First-principles data

SnCuBaSb (Cmcm) | r2SCAN | ΔH_f -0.58 eV atom⁻¹
Cu₂YLaO₄ (P3̄m1) | SevenNet-l3i5+D3(BJ) (machine-learned potential) | ΔH_f -2.31 eV atom⁻¹
Ti6Sn2O (P-3m1) | r2SCAN | ΔH_f -0.95 eV atom⁻¹
Ni₄Pt₂Mn₂Fe (Immm) | PBEsol (remark: not the ground state) | ΔH_f -0.10 eV atom⁻¹
Cd₃MgSTe₃ (Pm) | LAK (remark: doubtful: it includes the strain energy of another functional's geometry) | ΔH_f -0.76 eV atom⁻¹
MgBr₂ (R3̄m) | LDA | ΔH_f -1.94 eV atom⁻¹ [experiment: MgBr2 (CdI2 type, P-3m1): formation enthalpy -123.7 kcal/mol (298 K)]
Ag₂HSeI (P2₁/m) | LDA (remark: doubtful: it includes the strain energy of another functional's geometry) | ΔH_f -0.15 eV atom⁻¹
Ag2AlGaSSe3 (P1) | r²SCAN-L | ΔH_f -0.64 eV atom⁻¹
Cu₃BaO₄ (Cmmm) | optB86b-vdW (remark: doubtful: it includes the strain energy of another functional's geometry) | ΔH_f -1.27 eV atom⁻¹
Sc4P3Se (I4/mmm) | r2SCAN | ΔH_f -1.80 eV atom⁻¹
wurtzite CdO (P6₃mc), B4-type starting model | HSE06 (remark: doubtful: it includes the strain energy of another functional's geometry) | ΔH_f -1.03 eV atom⁻¹ [experiment: CdO (monteponite, Fm-3m): formation enthalpy -61.7 kcal/mol (298 K)]
AuCuRb₂C₄ (Pmmm) | r2SCAN | ΔH_f 0.13 eV atom⁻¹
CaBaGe₂O₆ (Fm3̄m) | PBEsol | ΔH_f -2.23 eV atom⁻¹
LiPtH (P4/mmm) | r2SCAN | ΔH_f -0.43 eV atom⁻¹
Al6NP5 (P3m1) | PBEsol | ΔH_f -0.55 eV atom⁻¹
Pt₂TaMg (P4/mmm) | PET-MAD-S 1.6 (machine-learned potential) | ΔH_f -0.79 eV atom⁻¹
HgRbCsO₂ (I4mm) | HSE06 | ΔH_f -1.00 eV atom⁻¹
HgCd₂LaSi (I4mm) | r2SCAN | ΔH_f -0.40 eV atom⁻¹
Hf₂CuSb₃ (P4̄m2) | r2SCAN | ΔH_f -0.39 eV atom⁻¹
Pd₃V (Pm3̄m) | SevenNet-0 (machine-learned potential) (remark: not the ground state) | ΔH_f -0.24 eV atom⁻¹
NaCaCoH6 (F-43m) | PBEsol | ΔH_f -0.46 eV atom⁻¹
Au₅La (F4̄3m) | r²SCAN+rVV10 | ΔH_f -0.53 eV atom⁻¹
HgMg₃S₂SeTe (Cm) | r2SCAN | ΔH_f -1.09 eV atom⁻¹
TiKFrCl₆ (F4̄3m) | r2SCAN | ΔH_f -2.10 eV atom⁻¹
Ru₅NiFe₂ (I4/mmm) | MS0 (remark: doubtful: it includes the strain energy of another functional's geometry) | ΔH_f 0.26 eV atom⁻¹
BaHfN2 (I-42d) | SOGGA | ΔH_f -1.38 eV atom⁻¹
HgCu₂O₄ (I4₁/amd) | LDA (remark: doubtful: it includes the strain energy of another functional's geometry) | ΔH_f -0.57 eV atom⁻¹
Cu2InMnSe4 (I-42m) | LDA (remark: doubtful: it includes the strain energy of another functional's geometry) | ΔH_f -0.23 eV atom⁻¹
Ga₂ScZr₆N₃ (C2/m) | r2SCAN | ΔH_f -1.10 eV atom⁻¹
PbAg₂Se₂Te (Cmc2₁) | PET-OMat-S (machine-learned potential) | ΔH_f -0.12 eV atom⁻¹
InTi₂N (R3̄m) | PBEsol | ΔH_f -1.19 eV atom⁻¹
Sc2O3 (C2/m) | r²SCAN+D3(BJ) | ΔH_f -3.83 eV atom⁻¹ [experiment: Sc2O3 (Ia-3): formation enthalpy -1905 kJ/mol]